| Crystal | Symmetry | Case | Theory | Remark | Result |
|---|---|---|---|---|---|
| Mo4SSe3Te4 | P1 | neutral S-on-Mo antisite (next to 2 S, 2 Se and 2 Te), 24-atom cell, from the pure elements | rVV10 | doubtful: it relaxed to a cell whose proportions differ from the given one's by over 8% | defect formation enthalpy ΔHf 3.50 eV |
| orthorhombic SnRh₅(010) slab | Cmmm, No. 65 | t_film = 17.4 Å | DFT-HSE06 | - | mean density of states in a window of roughly ±0.2 eV centred on EF 0.770 states/eV per atom |
| CuSi2P3 | Cc | - | r2SCAN-L | - | calculated width of the largest electronic gap close to EF 0.528 eV; calculated occupied-unoccupied gap 0.528 eV |
| hexagonal InZr₄SiC₂ | P6̄m2, No. 187 | - | DFT-PBEsol | - | stiffness matrix element C33 255.5 GPa; stiffness matrix element C44 97.08 GPa; Poisson's ratio (Hill) 0.231; polycrystalline longitudinal elastic wave velocity vl 6.397 km/s; vt (polycrystal) 3.784 km/s; elastic Debye temperature θD 486.9 K |